Calculated properties

Compound & Symmetry & Functional & Lowest zone-center optical phonon frequency (negative if imaginary) [cm-1] \\
\hline
monoclinic RuIrCo4 & C2/m, #12 & SevenNet-l3i5 (machine-learned potential) & -101.6 \\
tetragonal Ti5Au & P4/mmm, #123 & PET-OMat-S (machine-learned potential) & 74.58 \\